Simulation summary

| formula | space group | functional | shear modulus [GPa] | Young's modulus [GPa] |
|---|---|---|---|---|
| Sr4MgPdSi2 | I4/mcm | r2SCAN meta-GGA | 25 | 62 |